At the r2SCAN level, HfZrNi4Si4 [Cmmm, #65] ((1+1) SL) shows a volume of 13.4 Å³/atom.
At the PBEsol level, TaIr5 [C2/m, #12] shows a density of states within about 0.4 eV of the Fermi level of 0.830 states/eV per atom.
At the LDA level, a sheet of Sb2SSe2 (two layers, turned 180°, Se over S) shows an electron affinity of 4.93 eV.
In the lab, Cu2GeS3 (Cc) shows a formation enthalpy of -226 kJ/mol (298 K, EMF). According to r2SCAN, monoclinic Cu2GeS3 (remark: doubtful: it includes the strain energy of another functional's geometry) has an energy of formation of -0.42 eV/atom.
At the r2SCAN level, FeCoPd3 [R3m, #160] (remark: doubtful: it includes the strain energy of another functional's geometry) shows an energy of formation of -0.01 eV/atom.
According to PBEsol, Y10BC [P2/m] (1 + 1 superlattice) has a density of states within about 0.4 eV of the Fermi level of 1.339 states/eV per atom.
At the r2SCAN level, HfIn3 [I4/mmm] shows an energy of formation of -0.16 eV/atom.
At the LDA level, NiSiGe [P4/nmm] (1 + 1 superlattice) shows an energy of formation of -0.34 eV/atom.
According to HSEsol, MnFeNi4GaSi [P4mm, #99] ((2+2) SL) has a density of states within about 0.4 eV of the Fermi level of 0.188 states/eV per atom, a spin polarisation near the Fermi level of 26.40 % and a largest spin moment on one atom of 3.881 μB.
According to HSE06, Ta6FeRu [C2/m, #12] ((2+2) SL) has a volume of 16.4 Å³/atom.
According to r2SCAN+rVV10, Ni2GaSnAl [P2/m, #10] ((1+1) SL) has a volume of 14.8 Å³/atom.
At the r2SCAN+SOC level, TaNbB4 [P6/mmm] (1 + 1 superlattice) shows an energy of formation of -0.72 eV/atom.
According to HSE06, SrMgO4 [C2, #5] has a computed band gap of 4.98 eV.
At the DSH level, ordered Mg0.5Cd0.5At2 [P2221, #17] ((4+4) SL) shows a computed band gap of 3.74 eV.
At the HSE06 level, YbPdSb [F-43m, #216] shows a density of states within about 0.4 eV of the Fermi level of 1.172 states/eV per atom.
According to SevenNet-0 (machine-learned potential), TiCoCu [Cmcm, #63] (remark: doubtful: it relaxed to a cell whose proportions differ from the given one's by over 8%) has an energy of formation of -0.31 eV/atom.